Fr2AgBiBr2Cl4 in I4/mmm, tetragonal by GAM -> one-third of the trace of the high-frequency dielectric tensor 4.008, direction-averaged n(0) 2.002